Simulation summary

Compound & Space group & Case & Theory & Remark & Step energy per repeat unit along the edge [meV] & E$_{step}$ per unit length [meV/Å] \\
\hline
iridium & Fm$\bar{3}$m, #225 & [1$\bar{1}$2] step on the (110) surface, obtained from the unreconstructed stepped (11 9 $\bar{1}$) surface with single-layer steps and 11.1 Å terraces & RPBE on rescaled PBEsol geometries & the same calculation in r2SCAN+rVV10 missed its lab check; not converged with the slab's thickness or the k-mesh & 186 & 39.1 \\